With LAK on r2SCAN geometries, we obtain for an O atom (bonded to 1 In, 1 Ga and 1 Zn; 2.85 Å from the defect) at an O vacancy holding one H (charge +1; as H on metal; the missing O was bonded to 3 In and 1 Ga; nearest metals In at 2.1 Å, In at 2.2 Å, Ga at 2.3 Å, In at 2.3 Å and Ga at 3.3 Å) in a-InGaZnO4 (remark: such values missed their lab check; a learned potential made the glass) a ¹⁷O quadrupole coupling C_Q (eQV_zz/h) of 5.40 MHz.

Calculations on an O atom (bonded to 3 In and 1 Zn at 1.98 to 2.17 Å) in a-InZnO (In:Zn = 1:1) (defect-free, melt-quenched sample 3) with r2SCAN with semicore states (remark: such values missed their lab check; a learned potential made the glass) yield a ¹⁷O quadrupole coupling C_Q (eQV_zz/h) of 1.95 MHz.